HSE06 on r2SCAN+rVV10 geometries predicts that a polar o-phase (Pca21) ZrO2 (001) film with 6 layers of metal ions and vacuum on both sides (c-axis polarization, per 27 Å² cell: 1 extra NH2⁻ on the positive side, 1 extra H⁺ on the negative side) (remark: not checked against measurements) has a surface energy σ (mean of both faces, relative to the crystal and free NH3 at 0 K) of 1.33 J/m², an E − E_ref (ref.: bulk monoclinic P21/c with isolated NH3 at 0 K) of 432.2 meV per cation and an energy of the parent bulk crystal relative to the bulk monoclinic (P21/c) phase of 62.7 meV per cation.
LDA on r2SCAN+rVV10 geometries gives a polar o-phase (Pca21) HfO2 (101) film with 4 layers of metal ions and vacuum on both sides (c as the polar axis, 1×2 slab, 1 O²⁻ removed from the negative side and placed on the positive side in each 73 Å² cell) (remark: not checked against measurements; it may have no barrier to the lower form; only metastable) a surface energy σ (mean of both faces) of 2.00 J/m², a total energy relative to the bulk m-phase (P21/c) of 1185.0 meV per cation, an energy change ΔE on adding charges to the faces of the bare film, per pair (negative if exothermic) of -0.165 eV and an E_vac(P+ face) − E_vac(P− face) of 0.00 eV.
PBEsol on r2SCAN+rVV10 geometries gives an m-Hf0.5Zr0.5O2 (011) slab in vacuum (P21/c, 8 cation layers) (layered Hf/Zr ordering, 3 adsorbed H2O per face, 38 Å² surface cell) (remark: the same calculation in r2SCAN+rVV10 missed its lab check) a surface energy σ (mean of both faces, relative to the crystal and free H2O at 0 K) of -0.26 J/m² and a reaction energy per H2O taken up by the bare film (negative if exothermic) of -1.422 eV.
PBEsol on r2SCAN+rVV10 geometries predicts that a free-standing (110) film of 10 cation layers cut from anatase (I41/amd) TiO2 (bare) (remark: not checked against measurements) has a surface energy σ (mean of both faces) of 1.19 J/m² and an absolute value of the vacuum-level discontinuity across the film of 0.00 eV.